Simulation summary

HfZrO$_4$ [#7], Va$_\text{O}$–Ta$_\text{Hf}$ pair, polar orthorhombic, layer-by-layer Hf/Zr ordering on (001), defect charge +1, O site (nearest neighbors: 2 Hf at 2.13–2.25 Å, 2 Zr at 2.13–2.26 Å); r²SCAN (remark: such values missed their lab check, which had only other elements); initial-state Zr 3d core-level shift ΔE$_B$ with respect to the perfect crystal for the atom at 2.6 Å from the defect centre 0.02 eV; initial-state Zr 3d core-level shift ΔE$_B$ with respect to the perfect crystal for the atom at 2.7 Å from the defect centre -0.10 eV
pristine Mo(100) after an uptake of 1.3 N atoms nm⁻², recoil ejection of Mo from the surface, one trajectory following a 6.792 eV push of Mo directly away from the surface along its normal, 9 Mo-Mo and 1 Mo-N bonds holding it, 0.60 Å beneath the uppermost atom, 0.79 nm² cell at 0 K; r²SCAN molecular dynamics; potential energy change at 15.27 fs 0.92 eV; potential energy change at 31.71 fs 2.08 eV; potential energy change at 48.55 fs 3.17 eV; potential energy change at 68.2 fs 4.18 eV; potential energy change at 93.46 fs 5.04 eV; potential energy change at 127.15 fs 5.62 eV
MFM capacitor at V = 0 (film: Pca21 Hf$_{0.5}$Zr$_{0.5}$O$_2$ (001), both electrodes: Mo (110)), 8 cation planes thick, ordered alloy, bcc Mo strained to fit the film, abrupt single-domain model, polarization counted from cubic fluorite, with 1/2 O removed for each outermost cation at its top interface, polarized away from the top interface; TASK on r²SCAN+rVV10 geometries (remark: not checked against measurements); internal electric field along the film normal (positive along the polarization) 0.8 MV/cm
regular Zr-O bond near the interface of monoclinic ZrO$_2$(001) on amorphous SiO$_2$, 0.3 Å into the monoclinic ZrO2 from interface 1, total charge 0, reaction: Zr-O + H2 → Zr-H + H-O; r²SCAN+rVV10 + transition-state theory with a kT/h prefactor (remark: one path at one site in one model; not checked against measurements); log10 of the ZPE-corrected forward rate constant in s⁻¹ at 125 °C -8.8; log10 of the ZPE-corrected forward rate constant in s⁻¹ at 400 °C 0.3; log10 of the ZPE-corrected reverse rate constant in s⁻¹ at 125 °C 8.1; log10 of the ZPE-corrected reverse rate constant in s⁻¹ at 400 °C 10.3
lanthanum-doped Hf$_{0.25}$Zr$_{0.75}$O$_2$, monoclinic P21/c polymorph, 6.25% cation-site substitution, 1.56% of O sites vacant as compensation, zero pressure, one Zr$_{23}$Hf$_7$La$_2$O$_{63}$ SQS; HSE06 (remark: not checked against measurements); pseudocubic lattice parameter, shortest axis 5.170 Å; intermediate edge length of the pseudocubic cell 5.234 Å; longest edge of the pseudocubic cell 5.339 Å
TiSi$_2$ [#70], Ag randomly substituted for Ti, 6.2 defects per 100 lattice sites, i.e. 19% of the Ti sublattice; PBEsol; typical spacing from one silver atom to the closest other silver atom 4.27 Å; typical d$_{NN}$(Ag→Ti) 3.12 Å; typical d$_{NN}$(Ag→Si) 2.58 Å; typical spacing from one titanium atom to the closest other titanium atom 3.19 Å; typical d$_{NN}$(Ti→Si) 2.52 Å; typical spacing from one silicon atom to the closest other silicon atom 2.49 Å
polar orthorhombic (Pca21) Hf0.5Zr0.5O2 with Sr on 3.12% of the cation sites and compensating vacancies on 1.56% of the O sites, (001) film at -1% biaxial strain, one quasi-random Zr16Hf15SrO63 cell, uniform polarization reversal through the tetragonal structure; LDA (remark: not checked against measurements); ΔE$_{sw}$ (switching barrier) 48.7 meV per formula unit; total energy change on polarization reversal with the dopant configuration frozen 30.0 meV per formula unit; P$_{sp}$ (half the switching charge along c) 52.8 μC/cm2
sphalerite ZnSe, Ge$_\text{Zn}$ center, total magnetic moment 1 μB for q = +1 and 0 μB for q = 0; DD-r²SCAN; generalised configuration coordinate offset ΔQ between the +1 and 0 charge states 2.97 amu^½ Å; max. atomic displacement, +1/0 0.14 Å
O$_2$ adsorbed on Rh(111) precovered with hexafluoroacetylacetonate at 1.3 per nm², 1.57 nm² cell, hfac: hexafluoroacetylacetonate; rev-vdW-DF2; net atoms-in-molecules (AIM) charge of the adsorbate -0.70 e; work function change upon adsorption, ΔΦ 0.10 eV; highest harmonic vibrational frequency of the adsorbate 702 1/cm
SiHCl$_3$/CoSi$_2$(111) (Si-terminated) with 3.4 EtCp/nm² preadsorbed, simulation cell of 1.49 nm² in the surface plane; optB88-vdW//rev-vdW-DF2 (remark: the same calculation in rev-vdW-DF2 missed its lab check on clean surfaces; the layer has a lower arrangement that the search missed; the clean surface's cell may differ in width); change in adsorbate binding energy from the clean surface (positive = weakened, negative = strengthened) -0.08 eV
Mg$_3$CdTe$_4$ [#215], Na$_\text{i}$ center, atomically ordered alloy, growth limit most favourable to defect formation, sodium chemical potential of -1.2 eV measured from the element; r²SCAN+rVV10 with HSE06 band edges (remark: a lower state may be missing; not checked against measurements); defect formation energy of the +1 charge state for E$_F$ at the valence band edge -0.87 eV; energy of defect formation with the Fermi level at the gap centre 0.50 eV
perovskite BaZrO3 with 1 Al for Zr and 1 interstitial H in 8 formula units, lowest arrangement found, stress-free, space group P1, pseudocubic axes a ≤ b ≤ c; PBEsol (remark: not checked against measurements); unit-cell edge length a 4.138 Å; lattice parameter b 4.162 Å; c-axis lattice constant 4.163 Å; V per formula unit 71.70 Å3; average bond angle at anions shared by neighboring octahedra 172.8 deg; maximum deviation from 90° of the angles between lattice vectors 0.5 deg